compound; system; theory; slab HOMO energy vs. vacuum before reaction [eV]; slab LUMO energy relative to vacuum before the reaction step [eV]; E_HOMO (slab, vs. vacuum, after reaction, any gas product removed) [eV]; E_LUMO − E_vac of the slab after reaction, with any gaseous byproduct removed [eV]
(101) surface of α-cristobalite SiO2 with 4.9 Q³ silanols per nm²; "reaction O-Zr(NEtMe)3* + H2S → O-Zr(NEtMe)2(SH)* + HNEtMe (co-reactant's ligand exchange; following O-H* + Zr(NEtMe)4 → O-Zr(NEtMe)3* + HNEtMe; the grafted Zr is bonded to one O and one OH of the surface), 1.63 nm² supercell"; r2SCAN+rVV10; -4.76; -1.18; -5.44; -1.90